| Formula | System | Method | Remark | Result |
|---|---|---|---|---|
| O vacancy at the 180° domain boundary on the (010) plane in polar Pca2₁ HfO2 | locally Pbca wall with tetragonal-mode reversal but no polar-layer shift, moving with O going through the metal plane, one q = +1 defect per 53 Å² of wall, located at (0.25, 0.25, 0.25) in the non-polar parent cell, 4-fold O site | LDA on r2SCAN+rVV10 geometries | not checked against measurements; uncorrected for its images' field, which can attract the wall | ΔE‡ of the domain-wall step through the defect, easier direction 1.006 eV; barrier to the wall stepping through the defect in the less favorable direction 1.029 eV; E_a for domain-wall motion past the defect (overall, easy direction) 1.048 eV; maximum cumulative energy rise as the domain wall passes the defect, harder direction 1.048 eV |
| Y in place of Hf at the 180° domain wall on (100) in polar orthorhombic (Pca21) Hf0.5Zr0.5O2 | with the tetragonal pattern reversed and the polar layers in register, cations ordered in planes that alternate along c, charge -1, defect at (0, 0, 0) of the non-polar parent's cell, one defect per 51 Å² of wall, wall moving with oxygen crossing the cation plane | HSE06 on r2SCAN+rVV10 geometries | not checked against measurements; uncorrected for its images' field, which can attract the wall | ΔE‡ of the domain-wall step through the defect, easier direction 0.031 eV; barrier to the wall stepping through the defect in the less favorable direction 0.201 eV; E_a for domain-wall motion past the defect (overall, easy direction) 0.253 eV; maximum cumulative energy rise as the domain wall passes the defect, harder direction 0.254 eV |
| wurtzite AlN with Sc replacing Al at the 180° domain wall on (10-10) | zigzag IDB* held planar during migration, -2% biaxial strain normal to the polar axis, one defect in charge state 0 per 92 Å² of boundary | r2SCAN+rVV10 | not checked against measurements | ΔE‡ of the domain-wall step through the defect, easier direction 3.874 eV; barrier to the wall stepping through the defect in the less favorable direction 3.931 eV; E_a for domain-wall motion past the defect (overall, easy direction) 3.937 eV; maximum cumulative energy rise as the domain wall passes the defect, harder direction 3.959 eV; E_b of the pristine domain wall (same wall area) 3.814 eV |
| vacancy of Li at the 180° domain wall on (11-20) in R3c LiNbO3 | wall of Y type, charge -1, defect at (0.25, 0.25, 0.25) in the non-polar parent phase's rhombohedral cell, coverage of one defect per 82 Å² of wall | HSE06 on r2SCAN+rVV10 geometries | not checked against measurements; uncorrected for its images' field, which can attract the wall | ΔE‡ of the domain-wall step through the defect, easier direction 0.082 eV; barrier to the wall stepping through the defect in the less favorable direction 0.143 eV; E_a for domain-wall motion past the defect (overall, easy direction) 0.315 eV; maximum cumulative energy rise as the domain wall passes the defect, harder direction 0.318 eV |
| Zr in place of Hf at the 180° domain wall on (010) in polar orthorhombic (Pca21) HfO2 | with the tetragonal pattern kept and the polar layers in register, at -1% biaxial strain across the polar axis, charge 0, defect at (0, 0, 0) of the non-polar parent's cell, one defect per 53 Å² of wall, wall moving with oxygen staying in its cation tetrahedron | LDA on r2SCAN+rVV10 geometries | not checked against measurements | ΔE‡ of the domain-wall step through the defect, easier direction 0.092 eV; barrier to the wall stepping through the defect in the less favorable direction 0.132 eV; E_a for domain-wall motion past the defect (overall, easy direction) 0.163 eV; maximum cumulative energy rise as the domain wall passes the defect, harder direction 0.167 eV; E_b of the pristine domain wall (same wall area) 0.128 eV |
| wurtzite AlN with Y replacing Al at the 180° domain wall on (10-10) | zigzag IDB* held planar during migration, +2% biaxial strain normal to the polar axis, one defect in charge state 0 per 93 Å² of boundary | PBEsol on r2SCAN+rVV10 geometries | not checked against measurements | ΔE‡ of the domain-wall step through the defect, easier direction 2.296 eV; barrier to the wall stepping through the defect in the less favorable direction 2.492 eV; E_a for domain-wall motion past the defect (overall, easy direction) 2.445 eV; maximum cumulative energy rise as the domain wall passes the defect, harder direction 2.492 eV; E_b of the pristine domain wall (same wall area) 2.288 eV |